| Crystal | Space group | Case | Method | Remark | Result |
|---|---|---|---|---|---|
| W2Mo2SSe7 | P3m1 | neutral Mo vacancy (next to 3 S and 3 Se), 36-atom cell | PBE+D3(BJ) | - | mean outward NN displacement Δr around the defect 0.024 Å; maximum host-atom displacement 0.168 Å |
| AlGa₂InO₆ | Cm, no. 8 | V_O (q = 0) (next to 1 Ga and 2 In), vs. pure elements, 30 atoms/cell | DFT-PBEsol | - | formation energy 1.88 eV |
| AlZnScO₄ | R3m, no. 160 | Li_Zn, -3% biaxial strain in the (0001) plane (indexed on the ordered cell), 1 in 4 | DFT-PBEsol | - | lattice parameter a 3.118 Å; cell length c 25.75 Å; mean dopant-site bond length (CN = 4) 1.948 Å; volume change per atom -0.450 % |
| AgCu₃ | P4/mmm, no. 123 | ε_biaxial = -2%, strain plane (001) | r2SCAN+D3(BJ) | - | density of states N(E) averaged over approximately EF ± 0.4 eV 0.270 states/eV per atom |
| Hg4SeS3 | Pmm2 | - | DFT (LDA) | doubtful: it includes the strain energy of another functional's geometry | ΔEf -0.26 eV atom⁻¹ |
| BaAl2B2O7 | R32 | neutral Ba vacancy, 48-atom cell | vdW-DF-cx | - | net spin magnetisation per cell 1.995 μB; maximum site-projected spin moment 0.198 μB |
| (010)-oriented h-Al₂Ti surface | - | 6.1 Å thin film | revPBE | - | density of states N(E) averaged over approximately EF ± 0.2 eV 0.439 states/eV per atom |
| Al₂InAs₃ | P3m1, no. 156 | Pb_Al (site 1 of 2), -1% biaxial strain in the (0001) plane (cubic {111}), 1 in 8 substituted | DFT-PBEsol | - | energy of substitution 1.85 eV |
| (001)-oriented ordered Ge₀.₅Si₀.₅O₂ surface | P2/c, no. 13 | 7.0 Å thin film | DFT-r2SCAN | - | average nearest-neighbor distance ⟨dNN⟩ 1.699 Å; geometric slab thickness excluding atomic radii 6.484 Å; minimum distance between any two atoms 1.628 Å |
| Ga₄In₂Se₃S₃ | - | nanosheet | DFT-PBEsol | doubtful | ionization potential (IP) 6.05 eV |
| WMoCSi | P3m1 | neutral C vacancy, 36-atom cell | DFT-r2SCAN | - | mean outward NN displacement Δr around the defect 0.059 Å; maximum host-atom displacement 0.100 Å |
| (11-20)-oriented AlSrGe surface | P-6m2, no. 187 | 8.6 Å thin film | DFT-r2SCAN | - | density of states N(E) averaged over approximately EF ± 0.2 eV 0.446 states/eV per atom |